With rev-vdW-DF2, we obtain for monoclinic Mg4Ac4Ge4IBr3 in Pm a hole mass (harmonic mean over directions) of 0.542 m_e and an energy of mixing from MgAcGeBr and MgAcGeI in the R-3m structure of 1.904 meV/atom. With r2SCAN+rVV10, we obtain for monoclinic K2AuBr5 in C2/m (remark: doubtful) a hole mass (harmonic mean over directions) of 0.437 m_e. Calculations on orthorhombic La2SeS3 in Imm2 with N12 yield a hole mass (harmonic mean over directions) of 0.755 m_e and an energy of mixing from LaSe2 and LaS2 in the Immm structure of -20.49 meV/atom. With AK13, we obtain for monoclinic TaNbVO6 in Cm (remark: doubtful) a hole mass (harmonic mean over directions) of 5.621 m_e. Calculations on orthorhombic MgZnNa4Si2Se8 in Amm2 with LDA (remark: doubtful) yield a hole mass (harmonic mean over directions) of 1.000 m_e. With EV93, we obtain for orthorhombic In4AlAs2Sb3 in Imm2 (remark: doubtful: the gap is so narrow that the bands may be inverted) a hole mass (harmonic mean over directions) of 0.058 m_e. Calculations on ScNbO4 in Cmmm with PBEsol yield a hole mass (harmonic mean over directions) of 2.072 m_e and a highest zone-centre vibration of the computed cell of 794.8 cm⁻¹. Calculations on cubic MgNbRuAl in F-43m with PBEsol (remark: doubtful) yield a hole mass (harmonic mean over directions) of 0.353 m_e.